compound, space group, system, theory, remark, hole mass (harmonic mean over directions) [m_e]
Sn2H2Cl4, P21/c, at 0.5 GPa, LDA, -, 1.400
fcc Ar, #225, under 4.5 GPa pressure, rVV10, doubtful, 1.457
cubic pyrochlore Ca2Ta2O7, -, -, PBEsol, -, 1.563
2H-SrNiO3, -, +2.4% biaxial (11-20) strain at constant perpendicular cell length, PBEsol, doubtful, 3.389